* hydroxylated (-111)-oriented monoclinic ZrO2 with 4.5 bridging OH nm⁻², plus 1.5 adsorbed HCl nm⁻², reaction HCl(g) → HCl(surface, split or whole), 1.33 nm² slab cell: rev-vdW-DF2//r2SCAN+rVV10 (remark: not checked against measurements; a rebuilt layer, which a real surface needn't reach) average reaction energy from zero to this coverage -1.65 eV, avg. reaction energy, initial coverage 0.8 nm⁻², final coverage as stated -1.67 eV
* bare amorphous InGaZnO4, Cl atom (bonded to Hf, and to In of the surface) of intact adsorbed HfCl4, coverage 0.86 per nm²: r2SCAN ΔSCF on r2SCAN+rVV10 geometries (remark: its lab check passed, but had no case like this; one small patch, and a learned potential made the glass) Cl 2p3/2 BE (vs. E_vac of the adsorbate-free surface, one-point calibration to experiment) 204.84 eV
* a free-standing (101) film of 6 cation layers cut from tetragonal (P42/nmc) ZrO2, indexed on a 3.6 × 3.6 × 5.2 Å cell, 1×2 cell, bare, doped with 2 Y for Zr and 1 O vacancy per 91 Å² cell, dopants in the outermost cation layer: r2SCAN+rVV10 (remark: not checked against measurements; the k-mesh can miss a band edge) ionisation energy I for the face near the dopant sites 6.90 eV, E_vac − E_VBM at the far surface 7.30 eV, dopant-side electron affinity 2.45 eV, depth of the conduction band minimum below the vacuum level of the far face 2.84 eV, calculated band gap (counting any surface states) 4.5 eV
* reaction Ru(CH2CHCHCH2)(PhEt)* + O* → Ru(cyclo[C(CH2CH2)CHCHCHCHCH])(CH2CHCHCH2)* + OH* on Ru(10-15), PhEt: ethylbenzene: harmonic transition-state theory on RPBE//rev-vdW-DF2 (remark: only an estimate, as no saddle converged; further bonds break past the saddle) log10(kf/s⁻¹) at 200 °C, per site at unit coverages -8.5, log10(kf/s⁻¹) at 300 °C, per site at unit coverages -4.9, log10(kf/s⁻¹) at 400 °C, per site at unit coverages -2.3
* vaporization of 1/2 Mo2Cl10(s) as MoCl5(g), 3 formula units per primitive cell of the C2/m molecular crystal: r2SCAN-D4//rev-vdW-DF2 (remark: the same calculation in rev-vdW-DF2 missed its lab check on differences between like compounds; the crystal's electronic state is unsure) electronic energy change on sublimation (no vibrational terms) 82.8 kJ mol⁻¹, heat of sublimation at 298 K 78.0 kJ mol⁻¹
* (010) Ni2Si surface [Pnma], axes: 5.0 × 3.7 × 7.0 Å: r2SCAN+rVV10//rev-vdW-DF2 (remark: not checked against measurements) WF 5.0 eV [lab value: Ni2Si (Pnma): work function 4.94 eV]
* planar-constrained hexagonal h-GaN with 25% of the cations replaced by Sc, epitaxially strained to the (0001) plane of the wurtzite phase at -2% biaxial strain, single Ga36Sc12N48 SQS: DFT-LDA (remark: not checked against measurements) total energy difference with respect to the wurtzite-phase film 505.4 meV per formula unit
* beta-Si3N4 [P6_3/m], arsenic substitutional on nitrogen, defect conc. 1E20/cm3, N site (Wyckoff 6h), net charge +2, interstitial-like As next to the vacated site, excl. carrier scattering of phonons: HSE06 (partly with r2SCAN force constants) + T-matrix and Boltzmann transport (remark: the same calculation in r2SCAN missed its lab check on dopants that give free carriers; the defect's scattering is probably a little low; this method makes the pure crystal's conductivity far too high) mean phonon scattering rate at 2 THz due solely to defect-induced IFC changes 3.4 ns⁻¹, mean phonon scattering rate at 3 THz due solely to defect-induced IFC changes 43 ns⁻¹, mean phonon scattering rate at 4 THz due solely to defect-induced IFC changes 170 ns⁻¹, mean phonon scattering rate at 6 THz due solely to defect-induced IFC changes 190 ns⁻¹, mean phonon scattering rate at 8 THz due solely to defect-induced IFC changes 170 ns⁻¹, mean phonon scattering rate at 12 THz due solely to defect-induced IFC changes 200 ns⁻¹
* W(110) (clean surface), reaction MoOCl4 → MoOCl3* + Cl* at a full inhibitor layer of bis(dimethylamino)dimethylsilane (bound by SiMe2(NMe2)2 → SiC4H12N* + C2H6N*; 1.3 per nm²), supercell area 1.48 nm², p_gas = 10 Pa: transition-state theory on rev-vdW-DF2//r2SCAN+rVV10 (remark: not checked against measurements; from a constrained structure, not a true saddle; other bonds change too; with estimated vibrations) log10 kr (reverse reaction, kr in s⁻¹) at 400 °C 7.0
* the reaction C2H6* → 2 CH3* on Mo(110): rev-vdW-DF2 (remark: not checked against measurements) ΔE_rxn (species adsorbed separately) -0.91 eV
* F-Si(110) surface with each top Si atom singly terminated, etch step (*Si)SiF3 → *SiF + SiF2(g) (SiF2 leaving; once the site has reacted with 2 F2), A_cell = 1.25 nm²: HSE06-D3(BJ)//r2SCAN+rVV10 (remark: r2SCAN+rVV10 missed its lab check on barriers) forward barrier height ΔE‡ 1.58 eV
* amorphous Al2O3 with 7.2 OH/nm², MoCl5 adsorbed on a full inhibitor layer of (dimethylamino)trimethylsilane (bound by SiMe3(NMe2) + H* → SiC3H9* + C2H7N; 2.7 per nm²), supercell area 1.11 nm², p_gas = 10 Pa: transition-state theory on rev-vdW-DF2//r2SCAN+rVV10 (remark: not checked against measurements; one patch of a glass that a learned potential made; the slab has a lower form; with estimated vibrations) base-10 logarithm of the equilibrium fractional coverage of the intact adsorbate at 400 °C, without reactions -9.2
* hafnon (HfSiO4), vacancy–hydrogen complex (V_Hf–H_i), charge 0, spin 1/2, about C1 symmetry, nucleus: Si with 4 O at 1.60 to 1.70 Å, 1.7 Å from the atom with the most spin: PBEsol on HSE06 geometries (remark: this charge is never the stable one) Voronoi atomic spin population ρ -0.006 electrons
* gas-phase reaction CH3N(CH3)CH2CHCH2 → CH3N(CH3)CHCHCH2 + H: a collision-limit estimate on ωB97M(2)//PBE0-D3(BJ) with Lindemann falloff (remark: not checked against measurements) log10 of the upper limit to the rate constant in s⁻¹ at 300 °C in 100 Pa of N2 -13.0
* 4H-SiC [P63mc], Bi on C's site, 4H polytype, hexagonal (h) C site, charge +1, no free-carrier scattering, 1e20 defects/cm³: PBEsol (partly with r2SCAN force constants) + T-matrix and Boltzmann transport (remark: the same calculation in r2SCAN missed its lab check on dopants that give free carriers; the defect's scattering is probably a little low; from a small supercell, whose images affect the defect strongly) mean phonon-defect scattering rate τ⁻¹ at a frequency of 2 THz 15 ns⁻¹, mean phonon-defect scattering rate τ⁻¹ at a frequency of 3 THz 1100 ns⁻¹, mean phonon-defect scattering rate τ⁻¹ at a frequency of 4 THz 82 ns⁻¹, mean phonon-defect scattering rate τ⁻¹ at a frequency of 6 THz 48 ns⁻¹, mean phonon-defect scattering rate τ⁻¹ at a frequency of 8 THz 130 ns⁻¹, mean phonon-defect scattering rate τ⁻¹ at a frequency of 12 THz 120 ns⁻¹
* a-InGaZnO (In:Ga:Zn = 3:2:1), O atom (bonded to 3 In; 2.87 Å from the defect) at an O vacancy (charge 0; the missing O was bonded to 2 In and 1 Ga; nearest metals In at 1.7 Å, In at 1.8 Å, Ga at 2.4 Å, In at 3.0 Å and Ga at 3.4 Å): HSE06 on r2SCAN geometries (remark: such values missed their lab check; a learned potential made the glass) nuclear quadrupole coupling constant C_Q of ¹⁷O 4.85 MHz
* SiClF adsorbate on a Ni/Si-terminated NiSi(010) slab (bulk axes b < a < c): rev-vdW-DF2 (remark: this method missed its lab check) formation energy (gas-phase reference states: HF, SiH4, HCl, H2) -3.13 eV
* bare Cu(111), reaction Hacac → acac* + H* (by O-H scission; Hacac = acetylacetone (enol)), 0.88 nm² cell: RPBE//r2SCAN+rVV10 (remark: not checked against measurements) ΔEr for forming the adsorbed products from the non-interacting reactants, with the surface annealed 1.01 eV
* antipolar o-Hf0.5Zr0.5O2 (Pbca) containing 12.5% Gd and 6.25% Ge on a cation basis plus compensating V_O on 3.12% of the O sublattice, fully relaxed, single Hf13Zr13Gd4Ge2O62 SQS: r2SCAN+rVV10 average effective coordination number of Gd 6.8, mean bond length around Gd 2.311 Å, average effective coordination number of Hf 6.6, mean bond length around Hf 2.128 Å, average effective coordination number of Zr 6.3, mean bond length around Zr 2.133 Å
* H_i in the interfacial region of Si3N4 on Si(001), 8.5 Å from interface 1 into the Si, q = +1: bonded to 2 Si, q = -1: bonded to 1 Si: TASK (remark: one site in one model; the same calculation in HSE06 missed its lab check) ε(+1/-1) − E_VBM, Si 0.68 eV
* the first intermediate in the aqueous cleavage of the Si-O bond of SiF3-OSiH3 (a cluster model of SiO2) by HF2⁻ with NH4⁺, 3 further explicit waters, etchant at 1 mol/L, its parts already together, associative path; at this point: adduct: ωB97M-V/SMD//B3LYP-D4 Si(central)–O(leaving) Wiberg index 0.70, charge of the central Si in Knizia's intrinsic atomic orbital scheme 2.04 e, IAO charge on the leaving O -1.03 e
* gaseous Cu(dmp)2, dmp: 3-dimethylaminopropyl: PBE0-D3(BJ) Cu-L bond length (L bound through C) 1.992 Å, Cu-L bond length (L bound through N) 2.196 Å, intrinsic atomic orbital partial charge on the central copper 0.97 e, net Bader charge on the Cu center 0.78 e
* clean m-HfO2(001), etch step CCl4(g) → CCl3 (near the surface, with no covalent bond to it) + Cl (on 2 Hf), where the CCl3 is held as a cation (CCl4 breaking its C-Cl bond), 1.06 nm² slab cell: rev-vdW-DF2//r2SCAN+rVV10 (remark: not checked against measurements; the product is barely a minimum; the surface is metastable, as it has a lower form) energy of reaction, separated reactants to product 0.02 eV
* amorphous SiO2 with 4.1 OH/nm², band of the antisymmetric deformation of CH3 bonded to C (2 modes per cell) at the reacting site after the step O-H* + Si(nPr)(OMe)3 → O-Si(nPr)(OMe)2* + MeOH, 1.5 nm² per periodic cell: r2SCAN+rVV10 (remark: such values missed their lab check in r2SCAN+rVV10; one small patch, and a learned potential made the glass; the product may have lower forms) minimum harmonic wavenumber among the band's modes 1489 cm⁻¹, maximum harmonic wavenumber among the band's modes 1493 cm⁻¹